Task: estimate the r2SCAN+D3(BJ)-ATM result for a neutral C vacancy in CsCuC2 in P42/mmc (32-atom cell, from the pure elements).
Answer: formation energy 3.85 eV

Q: What does hybrid DFT (HSE06) give for a neutral N vacancy (5-fold site) in ScHf6N8 in Fm-3m (60-atom cell, from the pure elements) (remark: doubtful: it includes the strain energy of another functional's geometry)?
A: The formation energy is 3.36 eV.